{"formula": "Ca2RhAl3", "sg": "R-3m", "xc": "DFT-r2SCAN", "calculated bandgap [eV]": 0.0}